Computed values

compound  symmetry  functional  remark  E_f [eV/atom]
NbWCr₂N₂ (niobium tungsten chromium nitride)  P4/nmm  r²SCAN  doubtful: it includes the strain energy of another functional's geometry  -0.5
Na-W compound Na₃W₅  R32  PBE+rVV10L  doubtful: it includes the strain energy of another functional's geometry  1.4
Sc2In2AlN5  Imm2  SevenNet-0 (machine-learned potential)  -  -0.9
Li₃Cu₂Cl₅ (lithium copper chloride)  C2/m  PBEsol  -  -1.2
ordered MgGeCSe₀.₅S₀.₅  Fmm2  PET-MAD-S 1.6 (machine-learned potential)  -  -0.1
C₃Si₃N₈  Pm  SevenNet-l3i5 (machine-learned potential)  -  0.0
HfTaC₂ (hafnium tantalum carbide)  P4/mmm  LDA  -  -0.9
Cd3Hg3Se5Te  P3m1  PBEsol  -  -0.4